[r2SCAN+rVV10] triclinic C13H15Cl4N3O2Sn (P-1), 119Sn Mössbauer spectrum: isomer shift against CaSnO3 or SnO2 (Sn) = 0.55 mm/s, quadrupole splitting (Sn) = -0.12 mm/s, field gradient Vzz (Sn) = 1.40 ×10²¹ V/m², field gradient's asymmetry (Sn) = 0.13